Computed values

## monoclinic NaTl₄Br₃I₂ (C2/m, No. 12)
r2SCAN results
⟨d_NN⟩ (Na site, 6-fold coordination): 3.221 angstrom